{"compound": "ZrTi₃N₄O₂", "space_group": "Amm2", "method": "AM05", "remark": "doubtful: it includes the strain energy of another functional's geometry", "ΔE_mix vs. I4/mmm Zr₂N₂O and I4/mmm Ti₂N₂O [meV per atom]": 21.54}